crystal & symmetry & method & remark & result \\
\hline
Co-Ni-Pt compound CoNiPt$_{4}$ & #123 & r2SCAN & - & log-log slope of magnetic moment versus volume 0.35; bulk modulus of elasticity 239 GPa \\
calcium nickel osmium oxide CaNiOs$_{2}$O$_{8}$ & #65 & r²SCAN+U & - & density of electronic states at ε$_{F}$ 0.27 per eV per atom \\
C$_{19}$H$_{14}$IN & #2 & r²SCAN+rVV10 & - & E$_{f}$ 0.0 eV per atom \\
cuspidine-type Pr$_{4}$Ga$_{2}$O$_{9}$ & - & r2SCAN & 4f levels left out & E$_{hull}$ 11 meV per atom; density ρ 5.86 g cm⁻³ \\
HfZrO4 & I41md & r2SCAN & - & Hf 5d orbital occupancy per atom 1.6; VBM-referenced center of mass of the occupied Hf 5d partial DOS -3.28 eV; Zr 4d orbital occupancy per atom 1.7; VBM-referenced center of mass of the occupied Zr 4d partial DOS -3.29 eV; O 2p orbital occupancy per atom 4.9; VBM-referenced center of mass of the occupied O 2p partial DOS -2.28 eV \\
C8H4B2S6 & P21/c & r²SCAN+rVV10 & - & C 2p orbital occupancy per atom 3.1; H 1s orbital occupancy per atom 0.6; VBM-referenced center of mass of the occupied H 1s partial DOS -7.02 eV; B 2p orbital occupancy per atom 2.3; S 3p orbital occupancy per atom 4.0; VBM-referenced center of mass of the occupied S 3p partial DOS -3.61 eV \\
Sc3TiCo4 & P4/mmm & r2SCAN & - & Sc 3d orbital occupancy per atom 2.0; occupied Sc 3d band center relative to the Fermi level -1.77 eV; Ti 3d orbital occupancy per atom 2.9; occupied Ti 3d band center relative to the Fermi level -2.10 eV; Co 3d orbital occupancy per atom 7.9; occupied Co 3d band center relative to the Fermi level -1.84 eV \\
La-Cu-Al compound LaCu$_{9}$Al$_{4}$ & #140 & r2SCAN & - & La 5d PDOS at E$_{F}$ (states/eV/La atom) 1.02; La 4f PDOS at E$_{F}$ (states/eV/La atom) 0.099; Cu 3d PDOS at E$_{F}$ (states/eV/Cu atom) 0.13; Al 3p PDOS at E$_{F}$ (states/eV/Al atom) 0.63 \\